Computed values

- low-density non-crystalline InGaZnO₄ (mass density 5.53 g/cm³), O atom (bonded to 1 In, 1 Ga and 1 Zn; 2.99 Å from the defect) at interstitial H (charge -1; as a hydroxyl; nearest metals Zn at 2.5 Å, Ga at 2.6 Å, In at 2.7 Å, Zn at 2.8 Å and Ga at 3.0 Å): r²SCAN (remark: such values missed their lab check; a learned potential made the glass; the structure isn't a minimum in HSE06; metals trap two of the electrons, and in HSE06 such forms are almost never as stable as charge +1; includes a lasting rearrangement of the glass) C_Q(¹⁷O) 4.35 MHz, EFG asymmetry parameter η 0.27